DFT results

BiAlPAs (Pmm2), at 2 GPa by PBEsol -> unit-cell edge length a 3.986 Å, cell parameter along the b axis 4.215 Å, c lattice constant 6.244 Å, density 5.411 g/cm3, average distance from each atom to its closest neighbor 2.471 Å, minimum first-shell distance around P 2.345 Å
GaIn6As7 (R3m), (0001) biaxial strain, ε = +1% by PBE -> unit-cell edge length a 4.379 Å, c lattice constant 73.91 Å, density 5.207 g/cm3, average distance from each atom to its closest neighbor 2.649 Å, minimum first-shell distance around In 2.677 Å, first-shell In bond distance (max.) 2.686 Å
Ge5Si7 (Cm) by PBEsol -> unit-cell edge length a 20.33 Å, cell parameter along the b axis 3.919 Å, c lattice constant 6.777 Å, density 3.651 g/cm3, average distance from each atom to its closest neighbor 2.377 Å, lattice parameter β (conventional cell) 109.5 degrees
Al5CuNiPt2 (P3m1) by PBEsol -> unit-cell edge length a 4.047 Å, c lattice constant 10.25 Å, density 7.390 g/cm3, average distance from each atom to its closest neighbor 2.462 Å, minimum first-shell distance around Ni 2.387 Å, first-shell Ni bond distance (max.) 2.943 Å